With PBEsol ΔSCF on r²SCAN+rVV10 geometries, we obtain for a surface Al atom (bonded to 3 O, and to O of the adsorbate; 0.3 Å above the adsorbate-free surface's top heavy atom) beside intact adsorbed H2O on bare alpha-Al₂O₃ (0001) (coverage 0.73 per nm²) a core-level Al 2p3/2 binding-energy shift (relative to the substrate's own line) of 0.21 eV.